First-principles data

According to PBEsol on rescaled r2SCAN geometries, the Cl interstitial (Cl_i) in cubic PtAl2 (platinum dialuminide) (Fm-3m) (Cl on the Pt site with the host atom pushed off it, p(Cl2) = 1 bar, assuming no compound formation) (remark: not checked against measurements; the lowest interstitial has a host atom off its site, which may take a high barrier to reach; in the undisturbed crystal it would dissolve less, bind to vacancies much more strongly and perhaps move faster) has a log10 of the solubility in Cl atoms per host atom (100 °C) of -7.5, a log10 of the solubility in Cl atoms per host atom (400 °C) of -5.6 and a log10 of the solubility in Cl atoms per host atom (800 °C) of -4.7.
At the r2SCAN level, an O atom (bonded to 2 In and 2 Zn; 3.26 Å from the defect) at an O vacancy holding one H (charge +1; as H on metal; the missing O was bonded to 2 In, 1 Ga and 1 Zn; nearest metals Ga at 1.8 Å, Zn at 2.3 Å, In at 2.6 Å, In at 2.9 Å and In at 3.1 Å) in amorphous In-Ga-Zn oxide (In:Ga:Zn = 3:1:1) (remark: such values missed their lab check; a learned potential made the glass) shows a quadrupole coupling C_Q of ¹⁷O of 2.27 MHz and a field-gradient asymmetry η of 0.21.
At the r2SCAN level, an O atom (bonded to 3 In and 1 Zn; 3.84 Å from the defect) at interstitial H (charge -1; as a hydroxyl; nearest metals In at 2.6 Å, In at 2.7 Å, In at 2.7 Å, In at 3.0 Å and In at 3.1 Å) in amorphous oxide of In and Zn in the atomic ratio 5:1 (remark: such values missed their lab check; a learned potential made the glass; it may ionize in a larger cell; metals trap two of the electrons, and in HSE06 such forms are almost never as stable as charge +1; includes a lasting rearrangement of the glass) shows a quadrupole coupling C_Q of ¹⁷O of -2.49 MHz and a field-gradient asymmetry η of 0.83.
According to RPBE ΔSCF on r2SCAN+rVV10 geometries, a C atom (bonded to 3 H and N) of intact adsorbed MeNH2 on pristine TiN (100) facet (0.86 nm⁻² coverage) (remark: its lab check passed, but had no case like this) has a core-level C 1s binding energy (from the Fermi level, calibrated to one measured line) of 287.12 eV.